{"compound": "gas-phase reaction Rh(allyl)(C2H4)2 → Rh(allyl)(C2H4) + C2H4", "method": "r²SCAN-D4//PBE0-D3(BJ)", "remark": "not checked against measurements", "reaction enthalpy for bond cleavage at 298 K [kJ/mol]": 135.5}
{"compound": "glassy SiO2", "system": "reaction Si-O + H2O → Si-OH + H-O of one molecule with one Si-O bond, single reaction site picked for a low TS: breaking bond 1.61 Å, first shell of attacked Si 4 O, first shell of leaving O 2 Si, angle at leaving atom 132°", "method": "r²SCAN+rVV10", "remark": "a learned potential made the glass", "zero-point energy correction to the pre-reaction complex energy (relative to the free gas and the empty glass) [eV]": 0.06, "ΔZPE of reaction (vs. free molecule + bare glass) [eV]": 0.10}
{"compound": "N vacancy with added O near the interface of SiO2 on the polar faces of GaN", "system": "1.3 Å inside GaN from interface 1, SiO2/GaN on the (0001) Ga face", "method": "HSE06", "remark": "one site in one model", "total spin magnetization in charge state -1 [Bohr magnetons]": 0.00, "shortest bond length of the O atom, to Ga, charge state -1 [Å]": 1.916, "atomic charge of O in the intrinsic atomic orbital basis, charge state -1 [e]": -0.73}
{"compound": "(100)-oriented Si0.5Ge0.5 with a bare surface (tilted dimers, p(2×2) superstructure)", "system": "O atom (bonded to H and C) of intact adsorbed acetic acid, at a coverage of 0.82/nm²", "method": "PBEsol ΔSCF on r²SCAN+rVV10 geometries", "remark": "not checked against measurements; one random arrangement of the alloy; less sure, as electrons probably drifted into a level that the hole pulls down", "O 1s CLS vs. gaseous AcOH (O site bonded to H and C) [eV]": -1.29}
{"compound": "dissociation of Al(CH3CH(CH2)CH3)2(acac)* into Al(CH3CH(CH2)CH3)(acac)* and CH3CH(CH2)CH3* on Al/Ni-terminated NiAl(110)", "system": "acac: acetylacetonate", "method": "rev-vdW-DF2", "remark": "this method missed its lab check", "activation energy from the adsorbed reactant [eV]": 0.70, "E_TS relative to the gas-phase reactant [eV]": -0.51}
{"compound": "a single Ag adatom on Ag(111) under 1.5% of biaxial compression", "method": "r²SCAN+rVV10", "remark": "this method missed its lab check on metal adatoms", "energy change on adsorbing an isolated atom on the surface (negative if bound) [eV]": -2.326}
{"compound": "hydrogen-covered 2×1 silicon (001) surface", "system": "band of the symmetric B-H stretch of BH2 bonded to two Ge (one mode per cell) at the reacting site after the step BH3(g) + H* → BH2* + H2(g) (at a surface Ge atom next to Ge), simulation cell of 2.4 nm²", "method": "rev-vdW-DF2", "remark": "not checked against measurements; the product may have lower forms", "surface-normal component of the infrared intensity per cell [km/mol]": 20}
{"compound": "indium(III) phosphide (InP)", "space_group": "F-43m", "system": "Li interstitial at the In-core Lomer dislocation, Burgers vector 1/2⟨110⟩, line along ⟨110⟩, glide plane (001), core structure: 5/7 ring, one defect per 16.7 Å of line", "method": "HSE06 on r²SCAN geometries", "remark": "the same calculation in r2SCAN missed its lab check in Si; includes the potential of a charged line, which depends on the cell; the crystal between the cell's cores is strongly sheared", "binding energy to the dislocation in charge state +1 (positive = attractive) [eV]": 0.50}
{"compound": "surface reaction Al(CH3)2(ads) + MoO2I2(ads) → Al(CH3)2I(ads) + MoO2I(ads) on Mo(321)", "method": "rev-vdW-DF2", "remark": "this method missed its lab check; the barrier may be too low, as DFT didn't follow the whole path; only an estimate, as no saddle converged; the top lies below the separated reactants or products", "E_act vs. separately adsorbed reactants [eV]": 0.20}
{"compound": "the reaction C2H5* → CH3* + CH2* on Al/Sc-terminated Al3Sc(111)", "method": "rev-vdW-DF2", "carbon–carbon distance in the transition structure (bond being broken) [Å]": 2.18, "magnitude of the TS imaginary frequency with the slab atoms held fixed [cm-1]": 571, "Bader charge on the adsorbate in the transition state (net) [e]": -1.28, "ZPE correction to the forward barrier [eV]": -0.11}
{"compound": "4H-carborundum", "space_group": "P6_3mc", "system": "O_{i}-P_{Si} pair, 4H polytype, charge 0, spin 1/2, on the hexagonal site of Si, about Cs symmetry, nucleus: C with 4 Si at 1.88 to 1.90 Å, 3.52 Å from the atom with the most spin, mean of 2 alike", "method": "r²SCAN on HSE06 geometries", "remark": "this charge is never the stable one; in a test radical the isotropic part was over 25% off the all-electron value", "¹³C isotropic hyperfine parameter a_iso [MHz]": 19.7, "axial component b of the carbon-13 hyperfine tensor (A∥ = a + 2b) [MHz]": 0.27}
{"compound": "scission of surface-bound CH2NH into surface-bound CH2 and NH on Ru(10-11)", "method": "optB88-vdW//rev-vdW-DF2", "remark": "the same calculation in rev-vdW-DF2 missed its lab check", "activation energy from the adsorbed reactant [eV]": 1.17, "E_TS relative to the gas-phase reactant [eV]": -1.14}
{"compound": "gaseous WO2(OH)(OtBu)", "system": "name: (tert-butoxo)(hydroxo)dioxotungsten", "method": "ωB97M-V without VV10//ωB97X-D3(BJ)", "permanent dipole moment [D]": 3.99}
{"compound": "gas-phase reaction Ti(NiPr2)4 → Ti(NHiPr)(NiPr2)3 + propene", "method": "PBE0-D3(BJ)", "transition-state imaginary wavenumber (magnitude) [cm-1]": 877, "r‡(C···H), breaking [Å]": 1.685, "r‡(N···C), breaking [Å]": 1.566, "forming N-H bond length in the transition state [Å]": 1.139}
{"compound": "surface Si vacancy on Rh/Si-terminated RhSi(010) (MnP structure)", "system": "bulk-terminated surface", "method": "r2SCAN", "remark": "not checked against measurements", "effective formation energy E_f,eff at T = 300 °C, referenced to the stoichiometric bulk [eV]": 0.78}
{"compound": "gas-phase ion-pair formation e⁻ + Ge(tBu)Cl3 → Ge(tBu)Cl2⁺ + Cl⁻ + e⁻", "method": "ωB97M-V//ωB97X-D3(BJ)", "remark": "not checked against measurements", "minimum energy thermochemically required for the reaction at 0 K [eV]": 7.77}
{"compound": "gas-phase dissociative ionization e⁻ + MoO2Cl(NEt2) → MoO2(NEt2) + Cl⁺ + 2 e⁻", "method": "r²SCAN-D4//ωB97X-D3(BJ)", "remark": "not checked against measurements", "minimum energy thermochemically required for the reaction at 0 K [eV]": 17.51}
{"compound": "bare (110) face of tungsten", "system": "reaction HfCl4 → HfCl3* + Cl* at a full inhibitor layer of isopropanol (bound by iPrOH → C3H7O* + ½ H2; 4.0 per nm²), less one molecule per cell,, 1.48 nm² surface unit cell, gas-phase pressure of 10 Pa", "method": "transition-state theory on optB88-vdW//r²SCAN+rVV10", "remark": "not checked against measurements; an unconfirmed saddle; with estimated vibrations", "log10 of the rate constant of the reverse reaction in s⁻¹ at 250 °C": 12.3, "log10 of the reaction probability at 250 °C": 0.0}
{"compound": "trinickel aluminide (Ni3Al)", "space_group": "Pm-3m", "system": "chlorine hopping between interstitial positions, p(HCl) = p(H2) = 1 bar, assuming a dilute solution and no compound formation", "method": "RPBE + harmonic transition-state theory on rescaled r²SCAN geometries and vibrations", "remark": "not checked against measurements; run without spin, though r2SCAN would give the crystal moments; the small cell strains the interstitial, raising its energy; the small cell strains the saddle, raising its energy", "log₁₀ of the permeability Φ (atoms m⁻¹ s⁻¹) at 100 °C": -64.5, "log₁₀ of the permeability Φ (atoms m⁻¹ s⁻¹) at 400 °C": -28.1, "log₁₀ of the permeability Φ (atoms m⁻¹ s⁻¹) at 800 °C": -11.2}
{"compound": "a-InGaZnO (In:Ga:Zn = 10:1:1)", "system": "O atom (bonded to 3 In and 1 Zn; 2.80 Å from the defect) at interstitial H (charge +1; as a hydroxyl; nearest metals Zn at 2.2 Å, In at 2.6 Å, In at 2.7 Å, In at 2.8 Å and In at 2.9 Å)", "method": "LAK on r²SCAN geometries", "remark": "such values missed their lab check; a learned potential made the glass", "¹⁷O C_Q [MHz]": -2.23}
{"compound": "boron monophosphide (BP)", "space_group": "F-43m", "system": "perfect dislocation of pure screw character, Burgers vector 1/2⟨110⟩, line along ⟨110⟩, core structure: shuffle set, in the middle of a six-membered ring, dipole array with cores 16 Å apart", "method": "dielectric-dependent r²SCAN hybrid on r²SCAN geometries", "remark": "not checked against measurements", "dislocation energy per unit length, including core and elastic contributions [eV/Å]": 2.049}
{"compound": "reaction Ti(CH3CH(CH3)O)* + H* → Ti* + CH3CH(CH3)OH* on Si-terminated C49-TiSi2(021) (axes a < c < b)", "method": "harmonic transition-state theory on r²SCAN+rVV10//rev-vdW-DF2", "remark": "the same calculation in rev-vdW-DF2 missed its lab check on barriers; only an estimate, as no saddle converged", "log10 k_fwd (s⁻¹ per site, unit coverages) at 200 °C": -13.1, "log10 k_fwd (s⁻¹ per site, unit coverages) at 300 °C": -8.5, "log10 k_fwd (s⁻¹ per site, unit coverages) at 400 °C": -5.3, "log₁₀(k_−1/s⁻¹), reverse step, per site with θ = 1 for each reacting adsorbate, T = 300 °C": 10.0}
{"compound": "SiO2/Si(110)", "system": "Si atom (bonded to 4 O at 1.60 to 1.62 Å; 3.9 Å into the amorphous SiO2 from the interface) in a stack", "method": "PBEsol ΔSCF on HSE06 geometries", "remark": "atoms' shifts narrowly missed their lab check; one small model of the interface; the frozen core made Si's shifts 12% too large in test molecules; includes this model's interface dipole", "Si 2p XPS peak shift towards higher binding energy from the average position inside the elemental silicon [eV]": 3.48, "initial-state (IS) term of the Si 2p core-level shift (CLS) with the mean line inside the Si taken as zero [eV]": 1.16, "final-state (relaxation) component of the Si 2p chemical shift referenced to the mean peak position inside the silicon [eV]": 2.32}
{"compound": "unsupported 6-cation-layer (001) slab cleaved from ferroelectric o-HfO2 (Pca21)", "system": "polar direction c, 1×2 lateral cell, positive face capped with 2 OH⁻ and negative face with 2 H⁺, 1 Ba atoms on the Hf sublattice and 1 vacant O site per 52 Å² cell, dopants confined to the outermost cation layer of the negative-polarity face", "method": "LDA on r²SCAN+rVV10 geometries", "remark": "not checked against measurements", "solution energy (taking up rock-salt BaO and giving off monoclinic HfO2) [eV per Ba]": -2.342}